DFT results

α-cristobalite SiO₂(101) with single silanols (one OH per surface Si) at 4.9 per nm², reaction O-H* + SiMe3(NMe2) + MeNH2 → O-SiMe3* + HNMe2 + MeNH2 (first ligand exchange), lateral cell area of 1.63 nm² / r2SCAN+rVV10 / Si-O bond length of the newly formed bond in the product: 1.65 Å